First-principles data

Compound & Space group & Method & E_mix (ref. MoGa2SbO8 and WGa2SbO8, both Cmmm) [meV per atom] \\
\hline
orthorhombic Ga4WMoSb2O16 & Immm & GGA-PBEsol & -1.471 \\